compound & symmetry & system & method & remark & share of the equilibrium shape on {010} [%] \\
\hline
ScGe$_{2}$ & Cmcm & face: (0 1 0) & r2SCAN & with most of the surface rearranged & 0.0 \\